Simulation summary

| formula | space group | case | method | remark | result |
|---|---|---|---|---|---|
| TaN | P-62m | fluorine trapped by the nitrogen vacancy | RPBE on rescaled r²SCAN geometries | not checked against measurements | log₁₀ cv for 50% F trapping at 100 °C (cv in vacancies per host atom) -4.7; log₁₀ cv for 50% F trapping at 400 °C (cv in vacancies per host atom) -3.1; log₁₀ cv for 50% F trapping at 800 °C (cv in vacancies per host atom) -2.4 |
| the gas-phase ion-pair formation e⁻ + NFBr → NF⁺ + Br⁻ + e⁻ | - | - | PBE0-D3(BJ)//ωB97X-D3(BJ) | not checked against measurements | thermochemical reaction threshold ΔE(0 K) 10.66 eV |